Computed values

| crystal | symmetry | case | functional | remark | result |
|---|---|---|---|---|---|
| monoclinic hafnia | P2_1/c | interstitial oxygen paired with a sulfur-for-oxygen substitution, charge -2, on the O site with 3 Hf at 2.04 to 2.14 Å, atom: Hf with 6 O at 2.11 to 2.19 Å and 1 S at 2.42 Å, 2.3 Å from the defect | PBEsol ΔSCF on r2SCAN geometries | such values missed their lab check, which had only other elements; the frozen core may make Hf's shifts 10 to 20% too large | Hf 4f binding energy shift with respect to the pristine bulk -0.52 eV |
| amorphous HfO2 on amorphous In3GaZn2O8 | - | Hf atom (bonded to 5 O at 1.95 to 2.15 Å and 1 F at 2.17 Å; bonded to the added F; 1.5 Å into the amorphous HfO2 from the interface) at an O vacancy with added F (charge +1; 0.6 Å into the amorphous In3GaZn2O8 from the interface) in a stack | r2SCAN ΔSCF on HSE06 geometries | atoms' shifts narrowly missed their lab check; one small model of the interface; includes a wider rearrangement of the stack; the frozen core made Hf's shifts 21% too large in test molecules | E_B − ⟨E_B⟩ for Hf 4f (average taken inside the amorphous HfO2 without the defect) 0.11 eV |
| monoclinic HfO2(010) between Pt(111) electrodes | - | Hf atom (bonded to 7 O at 2.00 to 2.27 Å; 5.2 Å into the monoclinic HfO2(010) from the electrode's outer plane) in a stack | PBEsol ΔSCF on r2SCAN geometries | atoms' shifts narrowly missed their lab check; one small model of the interface; the shift's zero is unsure by a few tenths of an eV; the frozen core made Hf's shifts 21% too large in test molecules | Hf 4f core-electron binding energy shift (ΔCEBE), zeroed at the mean 3 to 5.5 Å from the metal in the monoclinic HfO2(010) layer -0.01 eV; Hf 4f initial-state shift with respect to the average binding energy in monoclinic HfO2(010) at 3–5.5 Å from the metal -0.01 eV; contribution of final-state effects to the hafnium 4f core-level shift, measured from the mean line of atoms lying 3 to 5.5 Å from the metal in monoclinic HfO2(010) 0.00 eV |
| layer of (001)-oriented m-HfO2 with an amorphous SiO2 underlayer | - | Hf atom (bonded to 6 O at 2.00 to 2.18 Å; 2.5 Å from the defect's centre; 1.6 Å into the monoclinic HfO2 from the interface) at an O vacancy (charge 0; 0.2 Å into the monoclinic HfO2 from the interface) in a stack | PBEsol ΔSCF on HSE06 geometries | atoms' shifts narrowly missed their lab check; one small model of the interface; the frozen core made Hf's shifts 21% too large in test molecules | Hf 4f CLS vs. the same atom with the defect absent -0.32 eV; initial-state component of the Hf 4f CLS vs. the same atom in the defect-free cell -0.33 eV; final-state contribution to the Hf 4f core-level shift relative to the same atom without the defect 0.01 eV |
| bilayer of a-HfO2 on top of a-Al2O3 | - | Hf atom (bonded to 4 O at 1.94 to 2.11 Å; 2.0 Å from the defect's centre; 0.7 Å into the amorphous HfO2 from the interface) at an O vacancy (charge 0; 1.0 Å into the amorphous Al2O3 from the interface) in a stack | HSE06 ΔSCF | atoms' shifts narrowly missed their lab check; one small model of the interface; the frozen core made Hf's shifts 21% too large in test molecules | Hf 4f CLS vs. the same atom with the defect absent -0.59 eV |
| amorphous HfO2 between Ru(0001) electrodes | - | Hf atom (bonded to 6 O at 2.01 to 2.36 Å and 1 Ru at 2.86 Å; 2.7 Å into the amorphous HfO2 from the electrode's outer plane) in a stack | PBEsol ΔSCF on r2SCAN geometries | atoms' shifts narrowly missed their lab check; one small model of the interface; the stack has a lower, rebuilt form; the shift's zero is unsure by a few tenths of an eV; the frozen core made Hf's shifts 21% too large in test molecules | hafnium 4f binding energy minus its average over the amorphous HfO2 region 3 to 5.5 Å away from the metal -0.30 eV; initial-state part of the Hf 4f XPS chemical shift, measured from the mean peak position 3–5.5 Å away from the metal in the amorphous HfO2 0.05 eV; Hf 4f binding-energy shift due to final-state effects (reference: average line in amorphous HfO2, 3 to 5.5 Å from the metal) -0.35 eV |
| bilayer of a-HfO2 on top of a-InGa3Zn2O8 | - | Hf atom (bonded to 6 O at 2.03 to 2.25 Å; 1.1 Å into the amorphous HfO2 from the interface) in a stack | PBEsol ΔSCF on HSE06 geometries | atoms' shifts narrowly missed their lab check; one small model of the interface; the frozen core made Hf's shifts 21% too large in test molecules | Hf 4f core-level shift with respect to the mean binding energy in the a-HfO2 interior 0.17 eV; Hf 4f XPS shift (initial-state part, referenced to the average peak position inside the amorphous HfO2 film) 0.15 eV; final-state screening component of the Hf 4f XPS shift from the mean line in the bulk-like region of the amorphous HfO2 0.02 eV |
| orthorhombic-phase (100) Hf0.5Zr0.5O2 on top of a-SiO2 | - | Hf atom (bonded to 7 O at 2.04 to 2.29 Å; 2.5 Å from the defect's centre; 1.4 Å into the orthorhombic Hf0.5Zr0.5O2 from the interface) at an O vacancy (charge +2; 0.7 Å into the amorphous SiO2 from the interface) in a stack | PBEsol ΔSCF on HSE06 geometries | atoms' shifts narrowly missed their lab check; one small model of the interface; the alloy is an ordered stand-in; atoms move off their sites; the frozen core made Hf's shifts 21% too large in test molecules | core-level Hf 4f binding-energy shift (relative to the mean line inside the orthorhombic Hf0.5Zr0.5O2 without the defect) 0.64 eV; initial-state part of the Hf 4f shift (relative to the mean line inside the orthorhombic Hf0.5Zr0.5O2 without the defect) 0.55 eV; final-state contribution to the Hf 4f core-level shift relative to the average line inside defect-free orthorhombic Hf0.5Zr0.5O2 0.09 eV |
| amorphous La2O3 on amorphous HfO2 | - | Hf atom (bonded to 5 O at 1.93 to 2.08 Å; 3.4 Å into the amorphous HfO2 from the interface) in a stack | PBEsol ΔSCF on HSE06 geometries | atoms' shifts narrowly missed their lab check; one small model of the interface; the frozen core made Hf's shifts 21% too large in test molecules | Hf 4f core-level shift with respect to the mean binding energy in the a-HfO2 interior -0.31 eV; Hf 4f XPS shift (initial-state part, referenced to the average peak position inside the amorphous HfO2 film) -0.42 eV; final-state screening component of the Hf 4f XPS shift from the mean line in the bulk-like region of the amorphous HfO2 0.11 eV |
| HfZrO4 | Pc | Ga on Hf's site next to a vacancy of O, polar orthorhombic phase, Hf and Zr in alternate (001) planes, charge -1, on the O site with 2 Hf at 2.04 to 2.14 Å and 1 Zr at 2.17 Å, atom: Hf with 6 O at 2.01 to 2.24 Å, 2.2 Å from the defect | PBEsol ΔSCF on r2SCAN geometries | such values missed their lab check, which had only other elements; the frozen core may make Hf's shifts 10 to 20% too large | Hf 4f binding energy shift with respect to the pristine bulk -0.16 eV |
| HfO2-on-silicon system with (001) substrate orientation | - | Hf atom (bonded to 7 O at 1.96 to 2.67 Å; 6.9 Å into the amorphous HfO2 from the interface) in a stack | PBEsol ΔSCF on HSE06 geometries | atoms' shifts narrowly missed their lab check; one small model of the interface; the frozen core made Hf's shifts 21% too large in test molecules | Hf 4f core-level shift with respect to the mean binding energy in the a-HfO2 interior -0.30 eV; Hf 4f XPS shift (initial-state part, referenced to the average peak position inside the amorphous HfO2 film) -0.30 eV; final-state screening component of the Hf 4f XPS shift from the mean line in the bulk-like region of the amorphous HfO2 0.00 eV |
| m-HfO2(010) with TiN(001) top and bottom electrodes | - | Hf atom (bonded to 3 O at 1.92 to 2.04 Å and 1 N at 1.95 Å; bonded to the added N; 3.0 Å into the monoclinic HfO2(010) from the electrode's outer plane) at N on O's site (2.1 Å into the monoclinic HfO2(010) from the electrode's outer plane) in a stack | LAK ΔSCF on r2SCAN geometries | atoms' shifts narrowly missed their lab check; one small model of the interface; the stack has a lower, rebuilt form; includes a wider rearrangement of the stack; atoms move off their sites; without the defect, a final state screened by an electron from the metal, up to 1 eV under the poorly screened one; a final state screened by an electron from the metal, up to 1 eV under the poorly screened one; the frozen core made Hf's shifts 21% too large in test molecules | Hf 4f CLS vs. the same atom with the defect absent -0.46 eV |